First-principles data

Within CHGNet 0.3.0 (machine-learned potential), In2PbBr2I2 (C2/m, #12) (biaxially strained by +2.4% in the (100) plane) is found to have an elastic strain energy of 1.349 meV/atom and a mean biaxial stress (tension positive) of 0.237 GPa.

Within r²SCAN+SOC, velikite (Cu2HgSnS4) (-1% [110] uniaxial strain) is found to have a V/N of 21.2 Å3/atom.